| formula | symmetry | system | functional | remark | result |
|---|---|---|---|---|---|
| hydrogen interstitial defect in a-In-Mg-O, In/Mg = 5/1 | - | - | DFT-r2SCAN | a learned potential made the glass; not checked against measurements; some of its traps are shallow in r2SCAN, and may ionise in a larger cell | site-to-site spread (1σ) in the energy of an OH group next to two trapped electrons, referenced to the hydride, for charge state -1 0.48 eV |
| F/AlN(0001) at θ = 0.75 F per surface Al | - | surface Al atom (bonded to 3 N, and to O of the adsorbate; 1.8 Å below the adsorbate-free surface's top heavy atom; one of 2 alike) beside intact adsorbed MoO2Cl2, at a coverage of 1.00/nm² | r2SCAN+rVV10 | the slab has an unscreened polarization field; a bond of the surface opens | distance from Al to its nearest bonded N neighbour 1.85 angstrom; longest Al–N bond length 1.89 angstrom; Al–O(ads) bond length 1.88 angstrom |
| reaction Ni(tmeda)Cl2* + Al* → Ni(tmeda)Cl* + AlCl* on Al-terminated NiAl(100) | - | tmeda: tetramethylethylenediamine | harmonic transition-state theory on r2SCAN+rVV10//rev-vdW-DF2 | the same calculation in rev-vdW-DF2 missed its lab check on barriers; the barrier may be too low, as DFT didn't follow the whole path; the barrier may be far too high, as the path may not begin at the reactant's lowest pose | base-10 logarithm of the per-site forward rate constant in s⁻¹ at 200 °C and unit coverages -0.1; base-10 logarithm of the per-site forward rate constant in s⁻¹ at 300 °C and unit coverages 2.5; base-10 logarithm of the per-site forward rate constant in s⁻¹ at 400 °C and unit coverages 4.3; log10 of the reverse rate constant in s⁻¹ at 300 °C, per site at unit coverages 2.8 |
| a regular Hf-O bond near the interface of orthorhombic Hf0.5Zr0.5O2(100) on amorphous Al2O3 | - | 0.0 Å into the amorphous Al2O3 from interface 1, total charge 0, reaction: among the atoms of Hf-O + H2O, a step that breaks Al-O, Al-O, Al-O and O-H and forms Zr-O, Hf-O, Al-O, Al-O, Al-O and O-H | HISS + transition-state theory with a kT/h prefactor | one path at one site in one model; a more direct path may be much lower; more than one step, with one saddle converged; not checked against measurements | log10(kf/s⁻¹) with zero-point energy correction at 125 °C -0.8; log10(kf/s⁻¹) with zero-point energy correction at 400 °C 5.1; log10 of the reverse-reaction rate per second with zero-point vibrational energy correction, 125 °C -2.0; log10 of the reverse-reaction rate per second with zero-point vibrational energy correction, 400 °C 4.3 |
| Au at an Cu site in a-Cu50Zr50 | - | site-averaged | PBEsol on r2SCAN geometries | not checked against measurements; a learned potential made the glass; some hops end in hardly any well; sites were chosen for an easy hop of the host's atom | energy barrier for hopping into an adjacent Cu vacancy 0.83 eV |
| gas-phase ion-pair formation e⁻ + MgCp(OtBu) → Mg(OtBu)⁺ (rearranged) + Cp⁻ + e⁻ | - | - | PBE0-D3(BJ)//ωB97X-D3(BJ) | not checked against measurements | thermochemical threshold at 0 K 8.79 eV |
| Cl-covered Si(001)-2×1 | - | reaction BH3(g) + Cl* → BH2* + HCl(g) (exchange with a surface group; the two bonds swap partners) at a surface Ge atom next to Ge, 2.36 nm² supercell | HSE06-D3(BJ)//r2SCAN+rVV10 | not checked against measurements | E_rxn (separated products vs. separated reactants) 0.39 eV |
| Ti60C15N25 with an amorphous structure | - | liquid-quenched | DFT-PBEsol | some light atoms bonded to each other; not fully relaxed; a learned potential made the glass | total DOS per atom at the Fermi energy 0.59 states/(eV atom) |
| amorphous In-Zn mixed oxide with a molar In-to-Zn ratio of 2:1 | - | Zn atom (bonded to 5 O; 3.82 Å from the defect) at interstitial H (charge -1; as a hydroxyl; nearest metals In at 2.4 Å, In at 2.5 Å, In at 2.6 Å, Zn at 2.6 Å and In at 2.9 Å) | DFT-r2SCAN | not checked against measurements; a learned potential made the glass; the structure isn't a minimum in HSE06; it may ionize in a larger cell; metals trap two of the electrons, and in HSE06 such forms are almost never as stable as charge +1; includes a lasting rearrangement of the glass; without the cell's charged background, about 0.2 eV higher per unit of positive charge; with the core hole its sign may differ | initial-state zinc 1s core-electron binding energy minus its mean value in the film without defects -0.08 eV; initial-state Zn 1s core-level binding energy shift relative to the same atom in the defect-free structure -0.08 eV |
| Pd(111) slab, initially bare, with Cl surface coverage of 15.3 atoms per square nanometre | - | removal of one surface atom as Pd(g), 0.79 nm² supercell | rev-vdW-DF2//r2SCAN+rVV10 | not checked against measurements; a rebuilt layer, which a real surface needn't reach; an upper bound; its electronic state is in doubt; r2SCAN+rVV10's magnetism here may be an artefact | energy cost of removal at the easiest site found, with any ligands abstracted from the surface 3.97 eV |
| amorphous 2:1:2 indium-gallium-zinc oxide | - | O atom (bonded to 2 In and 1 Zn at 1.93 to 2.20 Å), melt-quench model no. 6, without defects | r2SCAN with semicore states | such values missed their lab check; a learned potential made the glass | C_Q(¹⁷O) 5.64 MHz |
| amorphous Ga-Zn oxide (Ga:Zn = 2:1) | - | O atom (bonded to 2 Ga and 1 Zn; 2.88 Å from the defect) at an O vacancy with one H 3.4 Å away (charge +1; as H on metal; the missing O was bonded to 2 Ga and 1 Zn; the metals nearest to the vacant site are Ga at 1.7 Å, Ga at 2.0 Å, Zn at 2.1 Å, Ga at 3.3 Å and Zn at 3.4 Å) | LAK on r2SCAN geometries | such values missed their lab check; a learned potential made the glass | C_Q(¹⁷O) 4.31 MHz |
| pristine (0001) facet of β-phase Si3N4 | - | C atom (in C2H7Si; bonded to 3 H and Si; one of 2 alike) of reacted SiHMe3 (split into C2H7Si (on N and Si) and CH3 (on Si)), at a coverage of 0.67/nm² | r2SCAN ΔSCF on r2SCAN+rVV10 geometries | not checked against measurements; the surface is metastable, as it has a lower form; other products may be lower | core-level C 1s binding-energy shift (relative to C bonded to 3 H and Si in gaseous SiHMe3) -0.02 eV; initial-state part of the C 1s shift (relative to C bonded to 3 H and Si in gaseous SiHMe3) 1.29 eV; final-state (screening) part of the C 1s shift (relative to C bonded to 3 H and Si in gaseous SiHMe3) -1.31 eV |
| AlGa7As8 | F-43m, no. 216 | Al-site W (W_Al), atomically ordered alloy, growth limit most favourable to defect formation, tungsten and aluminum chemical potentials of 0 and -1.09 eV, respectively, measured from the elements | r2SCAN with HSE06 band edges | the defect may not keep this charge in a larger cell; not checked against measurements | ΔEf(q = -2) with the Fermi energy at the VBM 6.20 eV |
| amorphous InGaZnO4 (cooled at 270 K/ps) | - | In atom (neighbours O at 2.06, 2.06 and 2.11 Å; H at 2.32 Å; nearest metal Ga at 2.72 Å; 2.11 Å from the defect) with the most spin in its sphere at an O vacancy holding one H (charge 0; as H on metal; the missing O was bonded to 2 In and 1 Ga; nearest metals In at 2.0 Å, In at 2.1 Å, Ga at 2.2 Å, Ga at 3.4 Å and In at 3.5 Å) | HSE06 on r2SCAN geometries | a learned potential made the glass; the structure isn't a minimum in HSE06; this form is never the stable one in HSE06 | l = 0 component of the spin population in the atom's PAW augmentation sphere 0.109 electrons; np↑ − np↓ within the atomic PAW sphere 0.082 electrons; spin-up minus spin-down d occupation in the atom's PAW sphere 0.008 electrons |
| SiMe3F adsorbed on bare monoclinic HfO2(-111) | - | molecularly adsorbed at 0.76 per nm² | ωB97M-V//r2SCAN+rVV10 | not checked against measurements; at best metastable, as a reacted form is lower in r2SCAN+rVV10 | E_slab+ads − E_slab − E_ads,free -1.16 eV |